## SnGe3S4 (Cm)
PBEsol results
average distance from the S site to its 6 nearest neighbors: 2.733 angstrom